Calculated properties

[DFT-r2SCAN] amorphous In-Ga-Zn oxide (In:Ga:Zn = 1:3:2), In atom (with a share of the trapped electrons; neighbours O at 2.19, 2.26, 2.28, 2.33 and 2.39 Å; nearest metal Zn at 2.76 Å; 1.8 Å from the defect) at an O vacancy (charge 0; the missing O was bonded to 1 In and 2 Zn; nearest metals Zn at 1.8 Å, In at 1.8 Å, Zn at 1.8 Å, In at 3.4 Å and In at 3.4 Å) (remark: not checked against measurements; a learned potential made the glass; with the core hole its sign may differ): initial-state In 1s binding-energy shift (relative to its element's mean in the defect-free film) = 0.23 eV, initial-state In 1s binding-energy shift (relative to the same atom without the defect) = 0.49 eV
[DFT-r2SCAN] amorphous In-Ga mixed oxide with a molar In-to-Ga ratio of 1:1, In atom (bonded to 4 O and 1 H; to 5 O without the defect; 1.91 Å from the defect) at an O vacancy holding one H (charge -1; as H on metal; the missing O was bonded to 1 In and 3 Ga; nearest metals In at 1.5 Å, Ga at 1.7 Å, Ga at 2.1 Å, Ga at 2.7 Å and Ga at 3.0 Å) (remark: not checked against measurements; a learned potential made the glass; metals trap two of the electrons, and in HSE06 such forms are almost never as stable as charge +1; includes a lasting rearrangement of the glass; without the cell's charged background, about 0.2 eV higher per unit of positive charge; with the core hole its sign may differ): initial-state In 1s binding-energy shift (relative to its element's mean in the defect-free film) = 0.23 eV, initial-state In 1s binding-energy shift (relative to the same atom without the defect) = -0.11 eV